Calculated properties

gaseous Si(iPr)F2, name: difluoro(isopropyl)silicon / binary-encounter-Bethe (BEB) theory on Hartree-Fock orbitals with an ωB97M-V threshold (remark: this method missed its lab check) / peak electron-impact TICS 12.0 Å²